Au$_{2}$Cu$_{3}$ [P4/m, #83], Ag$_{Au}$ defect, 1 in 12; HISS; electronic density of states near the Fermi level (within about 0.4 eV) 0.210 states/eV per atom
Ti$_{5}$Mn$_{4}$Co [P4/mmm, #123], (110) surface plane, 4.2 Å film; GGA-PBEsol; net spin moment 0.6 μB per atom